TiNbN2 in P4/mmm, (110) biaxial strain, ε = +1.6%
functional: r2SCAN
out-of-plane strain ε_⊥ for the (110) orientation: -0.585 %